Calculations on Cu2MgCaGe2 [P-3m1, No. 164] with r2SCAN meta-GGA yield a shear elastic modulus of 48.0 GPa, an E of 119 GPa, a Poisson's coefficient ν of 0.24, a ρ of 5.27 g/cm³, a bulk modulus −V(∂P/∂V) of 71.6 GPa and a universal elastic anisotropy index of 0.72.
With r2SCAN meta-GGA, we obtain for strontium gallate (SrGa2O4) [P21, No. 4] a shear elastic modulus of 38.8 GPa, an E of 99.0 GPa, a Poisson's coefficient ν of 0.27, a ρ of 4.78 g/cm³, a bulk modulus −V(∂P/∂V) of 71.0 GPa and a universal elastic anisotropy index of 0.30.